Computed values

CCSD(T)//ωB97X-D3(BJ) run on the gas-phase dissociative electron attachment e⁻ + PH(OMe) → PH + OCH3⁻ (remark: not checked against measurements) finished: 0 K thermochemical threshold energy = 1.78 eV
PBE0-D3(BJ) run on gaseous BH3(OMe2) finished: B-L bond length (L bound through H) = 1.206 Å, B-L bond length (L bound through O) = 1.630 Å, q_IAO of the central B = -0.32 e, QTAIM charge on the central B = 1.88 e
HSE06 run on wurtzite GaN (space group P6_3mc), Cr_Ga defect, total magnetic moment 3 μB for q = 0 and 4 μB for q = -1 finished: generalised configuration coordinate offset ΔQ between the 0 and -1 charge states = 1.27 amu^½ Å, peak atomic displacement for the 0/-1 charge-state pair = 0.15 Å
HISS run on O vacancy with added H near the interface of orthorhombic Hf0.5Zr0.5O2(100) on amorphous SiO2, in o-Hf0.5Zr0.5O2, 0.3 Å away from interface 1 (remark: one site in one model; includes a wider rearrangement of the stack; the same calculation in HSE06 missed its lab check) finished: trap energy above the o-Hf0.5Zr0.5O2 valence band maximum, +1/-1 transition = 5.00 eV
r2SCAN-D4/SMD//B3LYP-D4 run on oxidation of the Ge–H bond in Ge(OH)3-H by HO2⁻ in water, extra explicit H2O: 3, etchant: 1 mol/L, reaction type: multistep oxidation (remark: this method missed its lab check; ωB97M-V's barriers for Ge and SiGe are far above those from measured etch rates) finished: Gibbs energy of activation at 25 °C taken as the largest increase from the reactants or any preceding minimum = 52.0 kJ/mol, per-bond log10 TST rate (rate in s⁻¹) for 1 M etchant at T = 25 °C = 3.7
r2SCAN+rVV10 run on zinc-blende GaSb (space group F-43m), Er_Ga defect finished: closest erbium–antimony distance, charge state 0 = 2.92 Å, off-center displacement of Er (charge state 0) = 2.29 Å
HSE06 run on romarchite (SnO), Ba_Sn defect, atoms exchanged with reservoirs of the pure elements (remark: an unsure finite-size correction; not checked against measurements) finished: defect formation energy E^f for a mid-gap Fermi level = -2.77 eV, most stable charge state with the Fermi level at midgap = 0.00 e, formation energy at the VBM for charge state 0 = -2.77 eV
transition-state theory on HSE06-D3(BJ)//r2SCAN+rVV10 run on amorphous Si2N2O with 1.7 NH2, 3.4 OH and 3.4 NH per nm², Si3H8 adsorbed, 1.18 nm² cell (remark: not checked against measurements; one patch of a glass that a learned potential made; the slab has a lower form) finished: Arrhenius desorption activation energy of the intact molecule at 250 °C = 0.62 eV, log10 of the first-order rate constant for molecular desorption in s⁻¹ at 150 °C = 9.9, log10 of the first-order rate constant for molecular desorption in s⁻¹ at 250 °C = 11.3, log10 of the first-order rate constant for molecular desorption in s⁻¹ at 350 °C = 12.3, log10 of the first-order rate constant for molecular desorption in s⁻¹ at 450 °C = 12.9
transition-state theory on r2SCAN+rVV10 run on a-SiCN:H (39 at.% H, Si36N22C28H54), one Xe atom, at the bottleneck of one simulation cell, centered 2.03 Å from the nearest atom of the unperturbed glass, shortest guest–host contact Xe···H 2.32 Å (remark: not checked against measurements; the glass is a bond-switching model; uncertain by an order of magnitude or more; a real film may be far more permeable) finished: log10 of that cell's dilute-gas permeability in mol/(m s Pa) at 25 °C = -40.6, log10 of that cell's dilute-gas permeability in mol/(m s Pa) at 200 °C = -30.9, log10 of that cell's dilute-gas permeability in mol/(m s Pa) at 400 °C = -26.0
ωB97X-D3(BJ) run on gas-phase reaction MoCl5 + HOSiH2OSiH2OH → Mo(OSiH2OSiH2OH)Cl4 + HCl, second reactant: a molecular model of a pair of neighbouring silanols; surface modeled: silica finished: Mo–Cl bond distance (reacting bond, first reactant) = 2.28 Å, Mayer bond order in reactant 1 of the Mo–Cl bond involved in the reaction = 1.13, Hirshfeld charge of Mo in the first reactant = 0.65 e, H-O distance (shorter reacting bond in the second reactant) = 0.96 Å, H-O Mayer bond order (shorter reacting bond in the second reactant) = 0.94, H-O distance (longer reacting bond in the second reactant) = 0.97 Å
r2SCAN on HSE06 geometries run on alpha-Al2O3, Ge_Al-V_O associate, charge -2, spin 1/2, about C1 symmetry, nucleus: O with 4 Al at 1.84 to 2.19 Å, 3.3 Å from the atom with the most spin (remark: in a test radical the isotropic part was over 25% off the all-electron value) finished: isotropic hyperfine parameter a for ¹⁷O = -46.1 MHz, anisotropic ¹⁷O hyperfine coupling constant b (A∥ = a + 2b) = -4.72 MHz
detailed balance with unit sticking on optB88-vdW//rev-vdW-DF2 run on BH2N(CH3)2* on W(110) (remark: the same calculation in rev-vdW-DF2 missed its lab check on binding energies) finished: log10 k_des (s⁻¹) at 200 °C = -9.0, log10 k_des (s⁻¹) at 300 °C = -4.3, log10 k_des (s⁻¹) at 400 °C = -1.0
r2SCAN+rVV10//rev-vdW-DF2 run on BC_ad → B_ad + C_ad on ruthenium (0001) (remark: the same calculation in rev-vdW-DF2 missed its lab check) finished: E_a from the adsorbed reactant = 0.92 eV
ωB97X-D3(BJ) run on gaseous Mo(NtBu)Br⁺, triplet, cation of: bromo(tert-butylimido)molybdenum finished: zero-point energy correction = 3.486 eV
scalar-relativistic MP2 run on isolated F⁰–Hg⁰ atom pair, lowest-energy state found, zero impact parameter, as a function of c.m. collision energy (remark: not checked against measurements) finished: r_min at 1 eV = 1.637 Å, r_min at 3 eV = 1.549 Å, r_min at 10 eV = 1.392 Å, r_min at 30 eV = 1.201 Å, r_min at 100 eV = 0.958 Å, r_min at 300 eV = 0.733 Å
RPBE run on surface V_Al on NiAl(111) (CsCl prototype, Al termination), without reconstruction, thermodynamically most stable termination (remark: not checked against measurements; this ideal face wouldn't be stable in equilibrium) finished: E_f,eff (300 °C, stoichiometric bulk reference) = 0.28 eV
PBEsol run on polar Pca2₁ Hf0.5Zr0.5O2 containing Ga on 12.5% of cation sites together with compensating O-site vacancies on 3.12% of O sites, (001) film, in-plane biaxial strain 0%, a single quasi-random Hf14Zr14Ga4O62 configuration (remark: not checked against measurements) finished: unit-cell parameter a = 5.244 Å, b-axis length = 5.013 Å, unit-cell edge c = 5.056 Å
rev-vdW-DF2 run on the reaction Rh(CH3NC(CH3)NCH2)* → Rh* + CH3NC(CH3)NCH2* on Rh(111) (remark: this method puts whole depositions too far uphill) finished: ΔE of reaction with adsorbates at infinite separation = 0.02 eV
r2SCAN-D4//ωB97X-D3(BJ) run on gas-phase dissociation AlBr3(SMe2) → AlBr2(SMe2) + Br (remark: not checked against measurements) finished: bond strength (BDE, 0 K) = 4.40 eV
PBEsol run on La-substituted wurtzite Al0.67Sc0.33N (8.33% cation-site substitution), stress-free, single Al28Sc16La4N48 special quasirandom structure, lowest-barrier path found without constraints for polarization reversal in 48 formula units (remark: not checked against measurements) finished: energy barrier to polarisation reversal, ΔE_b = 55.5 meV per formula unit
r2SCAN run on niobium at the coincidence-lattice interface of molybdenum (110) with the nitrogen-terminated (111) face of TiN, one solute per 0.98 nm² of interface, lattice-matched at 14:13 surface cells with a 0.8° twist, mismatch strain of 0.2% and -2.7% taken up by TiN (remark: this method missed its lab check; an idealized interface, with no sites tried inside the TiN; the fracture surfaces are metastable) finished: Rice-Wang change in work of separation per solute atom, solute on the TiN fracture surface (negative if embrittling) = -1.52 eV, ΔW_sep (solute on the TiN fracture surface) = -0.25 J/m²
r2SCAN-D4//ωB97X-D3(BJ) run on gas-phase DI channel e⁻ + SiHFI → 2e⁻ + SiHF⁺ + I (remark: not checked against measurements) finished: 0 K thermochemical threshold energy = 11.49 eV
r2SCAN + T-matrix and Boltzmann transport run on zinc-blende InP (space group F-43m), Te_P defect, q = +1, without phonon-carrier scattering (remark: this method missed its lab check on dopants that give free carriers; the defect's scattering is probably a little low) finished: critical defect concentration for a 10% drop in κ_L at room temperature = 1.6e+18 per cm³, critical defect concentration for a 50% drop in κ_L at room temperature = 4.5e+19 per cm³
rev-vdW-DF2 run on CH3NCH2(ads) on CoAl(110) with Al/Co termination (remark: this method missed its lab check) finished: surface binding energy of the adsorbate, E_b (negative if bound) = -2.00 eV, E_f [CH4(g)/NH3(g)/H2(g) reference] = 1.10 eV
DD-PBE0 run on V_OH defect (one H inside an O vacancy) in a-In-Ga-Zn-O with In:Ga:Zn = 10:1:1, 18 sampled electron trap sites, E_F at the CBM (remark: a learned potential made the glass; not checked against measurements) finished: fraction of sites with stable charge state +1 = 100 %
PBEsol run on InSb (space group F-43m), stretched along [100], otherwise unconstrained finished: true tensile stress at 15% strain = 6.32 GPa, true tensile stress at 17.5% strain = 7.22 GPa, true tensile stress at 20% strain = 7.90 GPa, true tensile stress at 22.5% strain = 8.45 GPa, true tensile stress at 25% strain = 8.87 GPa, true tensile stress at 27.5% strain = 9.01 GPa
transition-state theory on rev-vdW-DF2//r2SCAN+rVV10 run on amorphous SiO2 film surface with an areal OH density of 4.1/nm², reaction [C4H10O3P]* + Ru(chd)(CO)3 → [C4H10O3P]Ru(chd)(CO)2* + CO (Ru(chd)(CO)3 = tricarbonyl(1,3-cyclohexadiene)ruthenium) at a full inhibitor layer of butylphosphonic acid (bound by BuPO3H2 + OH* → PC4H10O3* + H2O; 3.4 per nm²), less one molecule per cell,, surface cell area 1.45 nm², p = 10 Pa (remark: not checked against measurements; no saddle was found; one patch of a glass that a learned potential made; the products lie above the transition state; the slab has a lower form; with estimated vibrations) finished: log10 of the reaction probability per impingement at T = 250 °C = -11.8
PBE0-D3(BJ)//ωB97X-D3(BJ) run on dissociative attachment of an electron to the isolated 1:1 tetrahydrofuran adduct of HfF4 to give the HfF4⁻ anion and free THF, thf: tetrahydrofuran (remark: not checked against measurements) finished: 0 K thermochemical threshold energy = 0.55 eV
ωB97M-V/SMD//B3LYP-D4 with no outer waters run on aqueous [Cu(C3H2O4)(OH)]²⁻ ion, T-shaped, singlet, ligand bound by 2 carboxyl O; ligand, in any protonation state: malonate finished: smallest Wiberg index between copper and a coordinated carboxyl oxygen = 0.04, largest Wiberg index of the Cu–O bonds to carboxyl donor atoms = 0.21, Cu-OH bond order (Wiberg) = 0.29
PBEsol ΔSCF on r2SCAN+rVV10 geometries run on hydroxylated monoclinic HfO2(001), with 7.6 bridging OH per nm², N atom (in C6H18N3Sn; bonded to 2 C and Sn; one of 2 alike) of the adsorbed product of the step O-H* + Sn(NMe2)4 → O-Sn(NMe2)3* + HNMe2, coverage 0.95 per nm² (remark: its lab check passed, but had no case like this; the product may have lower forms) finished: N 1s binding energy (referenced to the vacuum level of the adsorbate-free surface, calibrated to one measured line) = 402.55 eV
ωB97M-V//ωB97X-D3(BJ) run on gaseous Ru(allyl)I, name: (allyl)iodoruthenium finished: Ru 4d character of the vertically ionized orbital = 51 %, I 5p character of the vertically ionized orbital = 42 %, root-mean-square radius of the orbital emptied on vertical ionisation = 1.9 Å
PBE0-D3(BJ) run on the gas-phase reaction VCl3(NH2) → VCl3 + NH2 (remark: not checked against measurements) finished: reaction enthalpy for bond cleavage at 298 K = 276.1 kJ/mol, molar reaction entropy Δ_rS_m at 298 K and 1 bar = 151 J/(mol K)